Computed values

tetragonal BHfIrRh2 (P4/mmm, #123) by DFT-r2SCAN → quadrupole coupling size (B) 0.270 MHz, highest NQR line (B) 0.135 MHz